Calculated properties

We ran PBEsol on rhombohedral NbTa6(10-10) (No. 148) (10.6 Å film) and found that its E_surf is 2.72 J/m^2. We ran PET-OMat-S (machine-learned potential) on orthorhombic InScSe3Zn(110) (No. 63) (7.5 Å film) and found that its E_surf is 0.32 J/m^2. We ran r2SCAN on monoclinic AsGa4NP2(010) (No. 8) (9.3 Å film) and found that its E_surf is 0.68 J/m^2. When monoclinic AlNi2P(010) (No. 14) (8.2 Å film) is calculated with r2SCAN, the E_surf is 1.55 J/m^2. We ran PBEsol on the (100) surface of Sr2IrCuO6 (I4/m) (8.0 Å film) (remark: not the ground state; doubtful) and found that its E_surf is 1.08 J/m^2. When monoclinic As3GaIn4P2(100) (No. 5) (18.7 Å film) is calculated with HISS (remark: doubtful: it includes the strain energy of another functional's geometry), the E_surf is 1.06 J/m^2. We ran PBEsol on the (101) surface of Nb2Si (I4/mcm) (5.9 Å film) and found that its E_surf is 2.63 J/m^2. We ran PBEsol on tetragonal Cd4MgO5(110) (No. 139) (4.6 Å film) and found that its E_surf is 0.67 J/m^2. When trigonal BiIr2O6(11-20) (No. 162) (5.3 Å film) is calculated with HISS (remark: not the ground state; doubtful: it includes the strain energy of another functional's geometry), the E_surf is 1.12 J/m^2. We ran MS-PBEl on the (110) surface of RuIr (I41/amd) (5.4 Å film) (remark: doubtful: it includes the strain energy of another functional's geometry) and found that its E_surf is 3.31 J/m^2. When tetragonal Mn5Nb4Zr(101) (No. 123) (11.9 Å film) is calculated with HSE06 (remark: doubtful: it includes the strain energy of another functional's geometry), the E_surf is 1.56 J/m^2. We ran HSE06 on tetragonal InPd4Y5(110) (No. 123) (4.9 Å film) (remark: doubtful: it includes the strain energy of another functional's geometry) and found that its E_surf is 0.99 J/m^2.